Simulation summary

* gas-phase ligand exchange Cu(iPr-amd) + SiH2Cl2 → CuCl + SiH2ClN(C(CH3)(NCH(CH3)2))(CH(CH3)2), iPr-amd: N,N'-diisopropylacetamidinate: PW6B95-D3(BJ)//ωB97X-D3(BJ) (remark: not checked against measurements; a lower saddle may exist) activation enthalpy at 298 K (from separated reactants, singlet path) -46.9 kJ/mol
* gas-phase formation of Ni(SiH3)Cl and SiH3Cl from NiCl2 and Si2H6 by silylation: PBE0-D3(BJ)//ωB97X-D3(BJ) (ωB97X-V for some structures) (remark: not checked against measurements; the saddle lies below the separated products) activation enthalpy at 298 K (from separated reactants, triplet path) 35.4 kJ/mol